DFT results

HSE06 hybrid DFT predicts that CsLaC2O6 (space group C2/c, no. 15) has a calculated band-gap energy of 6.08 eV.

r2SCAN meta-GGA predicts that the Ni-Cu-Sn-Bi compound Ni2Cu5Sn6Bi2 (space group P-3m1, no. 164) (remark: with spin-orbit coupling) has a formation energy with respect to competing phases of 52 meV/atom.

r2SCAN meta-GGA gives magnesium rhodium oxide (MgRhO3) (space group R-3, no. 148) an atomic volume of 10.4 A^3/atom.

HSE06 hybrid DFT gives Sn2InCd4Li8SbTe16 (space group P-4m2, no. 115) a calculated band-gap energy of 0.68 eV.